Crystal, Space group, Theory, Result, observed
tetragonal HfNiPt6, P4/mmm, r2SCAN, mean Bader effective charge QB of Hf 2.00 e; mean Bader effective charge QB of Ni 0.56 e; mean Bader effective charge QB of Pt -0.43 e, -
rhombohedral TlLuS2, R-3m, r2SCAN, electric field gradient Vzz at Tl -8.38 ×10²¹ V/m²; ηQ(Tl) 0.00; electric field gradient Vzz at Lu 3.58 ×10²¹ V/m²; ηQ(Lu) 0.00; magnitude of CQ(Lu) 302 MHz; highest pure quadrupole resonance frequency of lutetium 64.8 MHz, -
orthorhombic Ti3Ga2Al, Cmmm, r2SCAN, avg. Bader vol. (Ti) 12.3 Å^3; avg. Bader vol. (Ga) 20.4 Å^3; avg. Bader vol. (Al) 16.2 Å^3, -
monoclinic Sr2Ca3Pt2, C2/m, r2SCAN, electric field gradient Vzz at Sr 3.81 ×10²¹ V/m²; ηQ(Sr) 0.17; magnitude of CQ(Sr) 28.1 MHz; highest pure quadrupole resonance frequency of strontium 4.68 MHz, -
orthorhombic Y2NiS, Cmcm, r2SCAN, interband imaginary permittivity ε″ at 0.5 eV 57; interband imaginary permittivity ε″ at 0.75 eV 40; interband imaginary permittivity ε″ at 1 eV 21; interband imaginary permittivity ε″ at 1.25 eV 21; interband imaginary permittivity ε″ at 1.5 eV 21; interband imaginary permittivity ε″ at 2 eV 12, -
orthorhombic BaCaO2, Pnma, HSE06, calculated band gap 4.3 eV, -
orthorhombic PuPd2PH, Cmcm, r2SCAN, absolute value of the spin moment μS at the Pu site (SOC included) 4.63 μ_B, -
PdIn6Sb2, P-62m, r2SCAN+rVV10, interband imaginary permittivity ε″ at 3 eV 12; interband imaginary permittivity ε″ at 5 eV 3.6, -
hexagonal Ti3Co2Sn3, P-62m, r2SCAN, mean Bader effective charge QB of Ti 1.25 e; mean Bader effective charge QB of Co -0.99 e; mean Bader effective charge QB of Sn -0.59 e, -
monoclinic Rb3PrAc2Se6, C2/m, r2SCAN+rVV10, effective mass of electrons 0.58 m_0, -
monoclinic Na2ZnInF8, P2/m, HSE06, calculated band gap 1.8 eV, -
monoclinic Na2PuO3, C2/c, r2SCAN, E_form -2.6 eV/atom, -
orthorhombic Nd2Co2Al, Immm, r2SCAN, mean atomic volume 21 Å3/atom, -
monoclinic ZrSe2S, P21/m, r2SCAN+rVV10 shifted to the HSE06 gap, static refractive index n(0) 2.95; high-frequency dielectric constant 8.69; real part of the complex refractive index at 589 nm 3.36; static electronic birefringence 0.394; birefringence at 589 nm 0.630; direct absorption edge (α = 1 μm⁻¹) 1.77 eV, -
tetragonal Mg2ZrRh, P4mm, r2SCAN, interband imaginary permittivity ε″ at 0.5 eV 38; interband imaginary permittivity ε″ at 0.75 eV 37; interband imaginary permittivity ε″ at 1 eV 43; interband imaginary permittivity ε″ at 1.25 eV 29; interband imaginary permittivity ε″ at 1.5 eV 25; interband imaginary permittivity ε″ at 2 eV 16, -
orthorhombic SiS2 (silicon disulfide), Pna21, r2SCAN, shear modulus of elasticity 23.8 GPa; elastic modulus 56.1 GPa; Poisson's ratio 0.18; mass density 2.30 g/cc; bulk modulus under hydrostatic loading 27.9 GPa; universal anisotropic index 1.5, "SiS2 (orthorhombic, Ibam): density 2.04 g/cm³"
YAu2Zn4, Cmmm, r2SCAN, D(EF) with spin-orbit interaction 0.36 per eV per atom, -
monoclinic Na3CrNp2S6, C2/m, r2SCAN, spontaneous magnetization 0.48 T, -
orthorhombic SnBi3, Pmm2, r2SCAN+rVV10, 5s orbital population per Sn atom (occupied states) 1.7; DOS-weighted average of E − EF over occupied Sn 5s states -6.62 eV; 5p orbital population per Sn atom (occupied states) 2.4; DOS-weighted average of E − EF over occupied Sn 5p states -2.51 eV; 6s orbital population per Bi atom (occupied states) 1.8; DOS-weighted average of E − EF over occupied Bi 6s states -10.79 eV, -
hexagonal Zr6InSn, P-6m2, r2SCAN, 5s orbital population per Sn atom (occupied states) 1.3; DOS-weighted average of E − EF over occupied Sn 5s states -8.18 eV; 5p orbital population per Sn atom (occupied states) 3.0; DOS-weighted average of E − EF over occupied Sn 5p states -3.01 eV, -
tetragonal BaPt2ZnSn, I-4m2, r2SCAN, real part ε1 of the complex permittivity for 633 nm light -5.8; imaginary permittivity ε″ at 633 nm 12, -
BaGa2Sb2, Pnma, r2SCAN+rVV10, 5p orbital population per Ba atom (occupied states) 6.0; VBM-referenced center of mass of the occupied Ba 5p partial DOS -13.94 eV; 4s orbital population per Ga atom (occupied states) 1.2; VBM-referenced center of mass of the occupied Ga 4s partial DOS -6.74 eV; 4p orbital population per Ga atom (occupied states) 2.1; 5s orbital population per Sb atom (occupied states) 1.6, -
cubic Ca6In2N, Fm-3m, r2SCAN, mean atomic volume 28 Å3/atom, -
rhombohedral Li5H4F, R-3m, r2SCAN, electric field gradient Vzz at F 0.32 ×10²¹ V/m²; ηQ(F) 0.00, -